4H-silicon carbide, iron dopant on a silicon site, 4H, Si(h) site, charge state -1, 5 unpaired electrons / PBEsol (partly with r²SCAN force constants) + T-matrix (remark: not checked against measurements; the defect's scattering is probably a little low; a weak resonance can come from the cell's size; leaves out scattering by the defect's spin or reorientation) / resonance frequency for phonon scattering: 6.0 THz